Simulation summary

| compound | symmetry | case | expt. | functional | remark | result |
|---|---|---|---|---|---|---|
| Hg2SSe | Cm | - | - | r²SCAN | - | cell volume per atom 28 Å³/atom |
| Sc2GaAlN4 | C2/m | - | - | GGA-PBE | - | ρ_calc 4.878 g/cm^3; average nearest-neighbor distance 2.140 Å; unit cell dimension a 10.09 Å; b 3.101 Å; unit-cell edge length c 5.369 Å; cell angle beta (conventional cell) 100.3 deg |
| PbTiO2Se | P4/mmm | - | - | LDA | without LO-TO splitting | top zone-centre optical mode 371 cm-1 |
| SmAgGa3 | I-4m2 | - | - | GGA-PBE | - | electronic density of states near the Fermi level (within about 0.2 eV) 1.807 states/eV per atom; spin polarization near E_F 81.31 %; highest spin moment of any atom 5.449 μ_B |
| Sr2TiHfO6 | P4/mmm | - | - | GGA-PBEsol | - | ρ_calc 6.380 g/cm^3; average nearest-neighbor distance 2.134 Å; unit cell dimension a 4.028 Å; unit-cell edge length c 7.980 Å; mean distance between the hafnium site and the 6 closest atoms 2.036 Å |
| molybdenum(IV) sulfide (MoS2) | - | nanosheet, uniaxial strain of -0.8% in the sheet plane, transverse to the shortest primitive vector | - | GGA-PBEsol | - | ionisation energy 5.9 eV |
| CaFe10Si2 | P4/nmm | - | - | GGA-PBE | - | cell volume per atom 13 Å³/atom |
| ScAgO2 | R3m | - | - | GGA-PBEsol | - | electron effective mass m* 0.46 m0 |
| CoPd3 | P4/mmm | using the CoNi3 cell parameters | unstrained CoPd3 (phase not stated): saturation moment per atom 0.85 μB (extrapolated to 0 K and infinite field, magnetic induction) | WC | - | magnetic moment per atom 0.3 Bohr magnetons per atom |
| carbon (C) | - | nanosheet | - | non-SCC DFTB+LJ (tight binding) | without LO-TO splitting | top zone-centre optical mode 1758 cm-1 |
| HfMoN2 | P-3m1 | +0.8% biaxial strain in the (11-20) plane | - | r²SCAN | - | ε_⊥ (normal to the (11-20) plane) -0.574 % |
| TlVC2 | R3m | - | - | revPBE | - | theoretical min. direct gap 0.634 eV |
| In2GaAl3P2N4 | P1 | biaxial ε_∥ = +2.4%, (001) plane | - | GGA-PBE | - | maximum distance from Ga to its first-shell neighbors 2.316 Å; ε_⊥ (normal to the (001) plane) -1.579 % |
| AuNiO2 | P-4m2 | uniaxially strained by +2.4% along [110] | - | WC | - | electronic density of states near the Fermi level (within about 0.2 eV) 0.684 states/eV per atom |
| W2MoS4Se2 | P3m1 | uniaxially strained by +2% along [0001] | - | GFN1-xTB (tight binding) | - | theoretical min. direct gap 1.291 eV |
| M'-yttrium orthotantalate | - | biaxial ε_∥ = +1%, (010) plane | - | LDA | - | m_h* (harmonic average over directions) 1.931 m0 |